Al2Ni (space group P-3m1)
functional: PBEsol
lattice constant a: 2.782 Å
lattice constant c: 6.054 Å

Si (111) surface, H-capped slab of thickness 6.3 Å
functional: HSE06@PBE
ionization potential: 5.25 eV

CsSnICl2 (space group #123)
functional: optB88-vdW
formation energy: -1.52 eV per atom

ordered CdSe0.2Te0.8 (space group #8)
functional: PBEsol
lattice constant a: 7.824 Å
lattice constant b: 4.529 Å
lattice constant c: 18.60 Å
density: 5.858 g/cm³
mean distance to the nearest neighbour: 2.747 Å
mean distance from Se to its 4 nearest neighbours: 2.689 Å

CaCd2C3N6 (space group C2/m)
functional: PBEsol
static dielectric constant: 10.7

NiAl5 (space group #12)
functional: LDA
volume: 14.0 Å³ per atom

L1₁-ordered PtCu, neutral copper vacancy (V_Cu), 32-atom supercell
functional: PBEsol
remark: doubtful
density of states within about 0.4 eV of the Fermi level: 0.553 states/eV per atom

GaAlB2N4 (space group Amm2), neutral N vacancy (next to 2 B), 32-atom cell
functional: r2SCAN
largest shift of a host atom: 0.283 Å

Pt6TaGeSi (space group #174)
functional: WC
density of states within about 0.4 eV of the Fermi level: 0.364 states/eV per atom

Ta2MoCo (110) surface (space group #225), film 6.7 angstroms in thickness
functional: LDA
remark: doubtful: it includes the strain energy of another functional's geometry
surface energy: 3.07 J/m²

ordered Sn0.5Ge0.5S2 (space group #82)
functional: mBJ
calculated band gap: 2.94 eV

NaMnFeAs2 (space group #67)
functional: PBEsol
volume: 17.1 Å³ per atom